Computed values

Q: What does transition-state theory with Eckart tunneling on ωB97M-V//ωB97X-D3(BJ) give for the protonolysis reaction Zn(C2H5)(NH2)(g) + NH3(g) → Zn(NH2)2(g) + C2H6(g) (remark: this method missed its lab check on rates)?
A: The log10 of the rate constant in cm³ molecule⁻¹ s⁻¹ (100 °C, high-pressure limit) is -28.1, the log10 of the rate constant in cm³ molecule⁻¹ s⁻¹ (200 °C, high-pressure limit) is -25.2, the log10 of the rate constant in cm³ molecule⁻¹ s⁻¹ (300 °C, high-pressure limit) is -23.2 and the log10 of the rate constant in cm³ molecule⁻¹ s⁻¹ (400 °C, high-pressure limit) is -21.7.

Q: What does transition-state theory with Eckart tunneling on r²SCAN-D4//ωB97X-D3(BJ) give for the protonolysis reaction TaH2Br3(g) + H2(g) → TaH3Br2(g) + HBr(g) (remark: the same calculation in ωB97M-V missed its lab check on rates)?
A: The log10 of the rate constant in cm³ molecule⁻¹ s⁻¹ (100 °C, high-pressure limit) is -31.9, the log10 of the rate constant in cm³ molecule⁻¹ s⁻¹ (200 °C, high-pressure limit) is -27.5, the log10 of the rate constant in cm³ molecule⁻¹ s⁻¹ (300 °C, high-pressure limit) is -24.7 and the log10 of the rate constant in cm³ molecule⁻¹ s⁻¹ (400 °C, high-pressure limit) is -22.6.

Q: What does transition-state theory with Eckart tunneling on r²SCAN-D4//ωB97X-D3(BJ) give for the gas-phase protolysis TaI5 + (CH3)3CNH2 → Ta((CH3)3CNH)I4 + HI (remark: the same calculation in ωB97M-V missed its lab check on rates)?
A: The log10 of the rate constant in cm³ molecule⁻¹ s⁻¹ (100 °C, high-pressure limit) is -21.3, the log10 of the rate constant in cm³ molecule⁻¹ s⁻¹ (200 °C, high-pressure limit) is -20.1, the log10 of the rate constant in cm³ molecule⁻¹ s⁻¹ (300 °C, high-pressure limit) is -19.3 and the log10 of the rate constant in cm³ molecule⁻¹ s⁻¹ (400 °C, high-pressure limit) is -18.8.

Q: What does transition-state theory with Eckart tunneling on r²SCAN-D4//ωB97X-D3(BJ) give for InCl3 + GeH4 → InHCl2 + GeH3Cl (gas-phase ligand exchange) (remark: not checked against measurements)?
A: The log10 of the rate constant in cm³ molecule⁻¹ s⁻¹ (100 °C, high-pressure limit) is -23.6, the log10 of the rate constant in cm³ molecule⁻¹ s⁻¹ (200 °C, high-pressure limit) is -21.3, the log10 of the rate constant in cm³ molecule⁻¹ s⁻¹ (300 °C, high-pressure limit) is -19.7 and the log10 of the rate constant in cm³ molecule⁻¹ s⁻¹ (400 °C, high-pressure limit) is -18.6.